Calculated properties

DD-PBE0 on HSE06 geometries predicts that a nearest-neighbor Fe_Ga–Sn_Ga pair in wurtzite GaN (P6₃mc) (charge +1, spin 5/2, about Cs symmetry, nucleus: Ga with 4 N at 1.92 to 1.97 Å, 3.23 Å from the atom with the most spin, mean of 2 alike) (remark: the sign means little, as η is near 1) has a quadrupole coupling eQVzz/h of ⁶⁹Ga of 9.92 MHz. hybrid DFT (HSE06) gives a nearest-neighbor Ca_Ga–Si_Ga pair in beta-Ga₂O₃ (charge +1, spin 1/2, on the Ga site with 4 O at a mean 1.84 Å and the Ga site with 6 O at a mean 2.00 Å, about C1 symmetry, nucleus: Ga with 6 O at 1.93 to 2.06 Å, 2.06 Å from the atom with the most spin) a quadrupole coupling eQVzz/h of ⁶⁹Ga of 15.1 MHz, a field-gradient asymmetry η of 0.78, a net spin on the atom (in its Voronoi cell) of -0.005 electrons, a net s spin on the atom (in its PAW sphere) of -0.003 electrons and a net p spin on the atom (in its PAW sphere) of -0.005 electrons.